Calculated properties

Q: What does AM05 give for the neutral O interstitial (O_i) in Ag2CaCu9 (C2/m) (36-atom host supercell, chemical potentials taken from the elemental phases) (remark: doubtful: it includes the strain energy of another functional's geometry)?
A: The defect formation energy is -1.02 eV.

Q: What does rVV10 give for the neutral W self-interstitial (W_i) in NbS2Se2W (P3m1) (48-atom host supercell, chemical potentials taken from the elemental phases)?
A: The defect formation energy is 4.97 eV.